Computed values

With HSE06 on r2SCAN geometries, we obtain for an In atom (bonded to 5 O; 2.69 Å from the defect) at an O vacancy (charge +2; the missing O was bonded to 4 In; nearest metals In at 2.3 Å, In at 2.4 Å, In at 2.6 Å, In at 2.7 Å and Ga at 3.3 Å) in amorphous In-Ga-Zn oxide (In:Ga:Zn = 3:2:1) (remark: such values missed their lab check, which had only other elements; a learned potential made the glass; the structure isn't a minimum in HSE06; the sign means little, as η is near 1) a C_Q(¹¹⁵In) of -295 MHz.

Calculations on an In atom (bonded to 6 O at 2.08 to 2.53 Å) in non-crystalline In-Zn oxide of metal composition In:Zn = 5:1 (undefected host, quenched structure no. 6) with r2SCAN meta-GGA (remark: such values missed their lab check, which had only other elements; a learned potential made the glass) yield a C_Q(¹¹⁵In) of 332 MHz and an asymmetry parameter η of the electric field gradient tensor of 0.43.

Calculations on an In atom (bonded to 4 O; to 5 O without the defect; 2.39 Å from the defect) at an O vacancy (charge +2; the missing O was bonded to 3 In and 1 Zn; nearest metals Zn at 2.1 Å, In at 2.2 Å, In at 2.4 Å, In at 2.6 Å and In at 3.5 Å) in amorphous phase of In-Ga-Zn-O with 2:1:3 cation stoichiometry with HSE06 on r2SCAN geometries (remark: such values missed their lab check, which had only other elements; a learned potential made the glass; includes a lasting rearrangement of the glass) yield a C_Q(¹¹⁵In) of 226 MHz.

Calculations on an In atom (bonded to 6 O at 2.10 to 2.36 Å) in non-crystalline In-Ga oxide of metal composition In:Ga = 1:2 (undefected host, quenched structure no. 6) with r2SCAN meta-GGA (remark: such values missed their lab check, which had only other elements; a learned potential made the glass) yield a C_Q(¹¹⁵In) of 271 MHz and an asymmetry parameter η of the electric field gradient tensor of 0.84.

With r2SCAN meta-GGA, we obtain for an In atom (bonded to 5 O; to 4 O without the defect; 3.93 Å from the defect) at interstitial H (charge -1; as H on metal; nearest metals In at 1.8 Å, In at 2.0 Å, Ga at 3.1 Å, Ga at 3.5 Å and Ga at 3.7 Å) in non-crystalline In-Ga oxide of metal composition In:Ga = 1:1 (remark: such values missed their lab check, which had only other elements; a learned potential made the glass; usually not the lowest form at this charge) a C_Q(¹¹⁵In) of -229 MHz and an asymmetry parameter η of the electric field gradient tensor of 0.86.

With HSE06 on r2SCAN geometries, we obtain for an In atom (bonded to 5 O at 2.03 to 2.35 Å) (the lower in coupling of 2 such) in amorphous phase of In-Ga-Zn-O with 3:1:1 cation stoichiometry (undefected host, quenched structure no. 7) (remark: such values missed their lab check, which had only other elements; a learned potential made the glass) a C_Q(¹¹⁵In) of -262 MHz.

With LAK on r2SCAN geometries, we obtain for an In atom (with a share of the trapped electrons; neighbours O at 2.21, 2.22, 2.34 and 2.64 Å; nearest metal Ga at 3.09 Å; 1.89 Å from the defect) at an O vacancy (charge 0; the missing O was bonded to 2 In and 1 Zn; nearest metals In at 1.9 Å, Zn at 2.3 Å, Zn at 2.6 Å, In at 2.7 Å and Zn at 3.2 Å) in amorphous phase of In-Ga-Zn-O with 2:1:2 cation stoichiometry (remark: such values missed their lab check, which had only other elements; a learned potential made the glass; it may ionize in a larger cell) a C_Q(¹¹⁵In) of -201 MHz and an asymmetry parameter η of the electric field gradient tensor of 0.30.

With r2SCAN meta-GGA, we obtain for an In atom (bonded to 6 O; 3.81 Å from the defect) at an O vacancy holding two H (charge 0; as two H on metals; the missing O was bonded to 2 In and 2 Zn; nearest metals Zn at 1.9 Å, In at 2.4 Å, Zn at 2.6 Å, In at 2.8 Å and Zn at 3.0 Å) in non-crystalline In-Zn oxide of metal composition In:Zn = 1:2 (remark: such values missed their lab check, which had only other elements; a learned potential made the glass; the sign means little, as η is near 1) a C_Q(¹¹⁵In) of -183 MHz and an asymmetry parameter η of the electric field gradient tensor of 0.95.

With HSE06 on r2SCAN geometries, we obtain for an In atom (bonded to 6 O; to 5 O without the defect; 2.55 Å from the defect) at interstitial H (charge -1; as a hydroxyl; nearest metals In at 2.5 Å, In at 2.7 Å, In at 2.8 Å, Ga at 2.8 Å and Ga at 2.9 Å) in amorphous phase of In-Ga-Zn-O with 10:1:1 cation stoichiometry (remark: such values missed their lab check, which had only other elements; a learned potential made the glass; it may ionize in a larger cell; metals trap two of the electrons, and in HSE06 such forms are almost never as stable as charge +1) a C_Q(¹¹⁵In) of -220 MHz.

With r2SCAN meta-GGA, we obtain for an In atom (neighbours O at 2.07, 2.11, 2.17 and 2.22 Å; H at 1.88 Å; nearest metal Zn at 3.01 Å; 1.88 Å from the defect) at interstitial H (charge -1; as H on metal; nearest metals In at 1.9 Å, Zn at 2.0 Å, In at 2.2 Å, In at 3.0 Å and In at 3.4 Å) in non-crystalline In-Zn oxide of metal composition In:Zn = 1:1 (remark: such values missed their lab check, which had only other elements; a learned potential made the glass; usually not the lowest form at this charge; includes a lasting rearrangement of the glass) a C_Q(¹¹⁵In) of 243 MHz and an asymmetry parameter η of the electric field gradient tensor of 0.45.

Calculations on an In atom (bonded to 7 O; to 6 O without the defect; 3.81 Å from the defect) at interstitial H (charge +1; as a hydroxyl; nearest metals Ga at 2.5 Å, In at 2.7 Å, In at 2.8 Å, Ga at 3.1 Å and In at 3.1 Å) in non-crystalline In-Ga oxide of metal composition In:Ga = 2:1 with HSE06 on r2SCAN geometries (remark: such values missed their lab check, which had only other elements; a learned potential made the glass; includes a lasting rearrangement of the glass) yield a C_Q(¹¹⁵In) of 155 MHz.

Calculations on an In atom (bonded to 5 O at 2.05 to 2.28 Å) in non-crystalline In-Zn oxide of metal composition In:Zn = 2:1 (undefected host, quenched structure no. 3) with HSE06 on r2SCAN geometries (remark: such values missed their lab check, which had only other elements; a learned potential made the glass) yield a C_Q(¹¹⁵In) of -196 MHz.

Calculations on an In atom (bonded to 5 O; 3.59 Å from the defect) at interstitial H (charge -1; as H on metal; nearest metals Zn at 1.7 Å, Zn at 2.0 Å, In at 2.4 Å, In at 2.8 Å and Ga at 3.6 Å) in amorphous In-Ga-Zn oxide (In:Ga:Zn = 2:3:1) with HSE06 on r2SCAN geometries (remark: such values missed their lab check, which had only other elements; a learned potential made the glass; usually not the lowest form at this charge; includes a lasting rearrangement of the glass) yield a C_Q(¹¹⁵In) of 214 MHz.

With HSE06 on r2SCAN geometries, we obtain for an In atom (bonded to 6 O at 2.06 to 2.31 Å) in non-crystalline In-Zn oxide of metal composition In:Zn = 1:5 (undefected host, quenched structure no. 3) (remark: such values missed their lab check, which had only other elements; a learned potential made the glass) a C_Q(¹¹⁵In) of -272 MHz.

With r2SCAN meta-GGA, we obtain for an In atom (bonded to 5 O; 3.96 Å from the defect) at interstitial H (charge +1; as a hydroxyl; nearest metals Zn at 2.5 Å, Zn at 2.5 Å, Zn at 2.5 Å, Zn at 2.6 Å and Zn at 2.8 Å) in amorphous phase of In-Ga-Zn-O with 5:1:6 cation stoichiometry (remark: such values missed their lab check, which had only other elements; a learned potential made the glass; includes a lasting rearrangement of the glass; the sign means little, as η is near 1) a C_Q(¹¹⁵In) of -168 MHz and an asymmetry parameter η of the electric field gradient tensor of 0.91.

Calculations on an In atom (bonded to 6 O; 3.67 Å from the defect) at interstitial H (charge -1; as H on metal; nearest metals In at 1.7 Å, In at 2.2 Å, In at 2.6 Å, In at 2.8 Å and In at 2.9 Å) in glassy In<sub>2</sub>O<sub>3</sub> with LAK on r2SCAN geometries (remark: such values missed their lab check, which had only other elements; a learned potential made the glass; usually not the lowest form at this charge) yield a C_Q(¹¹⁵In) of 112 MHz.

With LAK on r2SCAN geometries, we obtain for an In atom (bonded to 5 O and 1 H; to 6 O without the defect; 2.07 Å from the defect) at an O vacancy holding two H (charge 0; as two H on metals; the missing O was bonded to 2 In, 1 Ga and 1 Zn; nearest metals In at 2.0 Å, Ga at 2.3 Å, Zn at 2.6 Å, In at 2.6 Å and Zn at 3.5 Å) in amorphous InGaZnO<sub>4</sub> with a low mass density of 4.75 g cm⁻³ (remark: such values missed their lab check, which had only other elements; a learned potential made the glass; includes a lasting rearrangement of the glass) a C_Q(¹¹⁵In) of 180 MHz.

Calculations on an In atom (bonded to 6 O; 3.79 Å from the defect) at interstitial H (charge -1; as H on metal; nearest metals Ga at 1.6 Å, Ga at 1.9 Å, Ga at 2.6 Å, Ga at 2.9 Å and Ga at 3.0 Å) in non-crystalline In-Ga oxide of metal composition In:Ga = 1:5 with r2SCAN meta-GGA (remark: such values missed their lab check, which had only other elements; a learned potential made the glass; usually not the lowest form at this charge) yield a C_Q(¹¹⁵In) of 93 MHz and an asymmetry parameter η of the electric field gradient tensor of 0.57.

Calculations on an In atom (bonded to 5 O; 3.07 Å from the defect) at an O vacancy holding one H (charge -1; as H on metal; the missing O was bonded to 1 In, 1 Ga and 1 Zn; nearest metals Ga at 1.5 Å, In at 1.8 Å, Zn at 2.1 Å, In at 3.6 Å and In at 3.6 Å) in amorphous phase of In-Ga-Zn-O with 2:1:1 cation stoichiometry with HSE06 on r2SCAN geometries (remark: such values missed their lab check, which had only other elements; a learned potential made the glass; it may ionize in a larger cell; metals trap two of the electrons, and in HSE06 such forms are almost never as stable as charge +1; the sign means little, as η is near 1) yield a C_Q(¹¹⁵In) of -151 MHz.

Calculations on an In atom (bonded to 5 O; 3.87 Å from the defect) at an O vacancy holding two H (charge 0; as two H on metals; the missing O was bonded to 4 In; nearest metals In at 2.1 Å, In at 2.2 Å, In at 2.3 Å, In at 2.4 Å and Ga at 3.2 Å) in amorphous phase of In-Ga-Zn-O with 4:1:1 cation stoichiometry with LAK on r2SCAN geometries (remark: such values missed their lab check, which had only other elements; a learned potential made the glass) yield a C_Q(¹¹⁵In) of -191 MHz.

With HSE06 on r2SCAN geometries, we obtain for an In atom (bonded to 6 O; 3.49 Å from the defect) at an O vacancy with one H 3.6 Å away (charge -1; as H on metal; the missing O was bonded to 3 In and 1 Ga; the metals nearest to the vacant site are Zn at 1.5 Å, Ga at 1.6 Å, In at 2.5 Å, Zn at 2.8 Å and Zn at 3.5 Å) in amorphous phase of In-Ga-Zn-O with 3:1:2 cation stoichiometry (remark: such values missed their lab check, which had only other elements; a learned potential made the glass; it may ionize in a larger cell; metals trap two of the electrons, and in HSE06 such forms are almost never as stable as charge +1) a C_Q(¹¹⁵In) of -396 MHz.

With r2SCAN meta-GGA, we obtain for an In atom (bonded to 5 O; 2.81 Å from the defect) at interstitial H (charge +1; as a hydroxyl; nearest metals Ga at 2.4 Å, Ga at 2.4 Å, Zn at 2.6 Å, Zn at 2.7 Å and In at 2.8 Å) in amorphous phase of In-Ga-Zn-O with 1:2:1 cation stoichiometry (remark: such values missed their lab check, which had only other elements; a learned potential made the glass) a C_Q(¹¹⁵In) of -123 MHz and an asymmetry parameter η of the electric field gradient tensor of 0.39.

Calculations on an In atom (bonded to 6 O at 2.10 to 2.36 Å) (the highest in coupling of 3 such) in non-crystalline In-Ga oxide of metal composition In:Ga = 3:1 (undefected host, quenched structure no. 8) with HSE06 on r2SCAN geometries (remark: such values missed their lab check, which had only other elements; a learned potential made the glass; the sign means little, as η is near 1) yield a C_Q(¹¹⁵In) of 152 MHz.